ordered Mg0.4Zn0.4Cd0.2Se0.8Te0.2 (Cm), Cm site ordering, fraction of unlike pairs = 47% by DFT-r2SCAN => atomic volume 26.6 Å3/atom
ordered Y3Ag2Al0.5Ga0.5 (C2/m), +0.8% biaxial strain parallel to (010) by PET-MAD-S 1.6 (machine-learned potential) => atomic volume 24.0 Å3/atom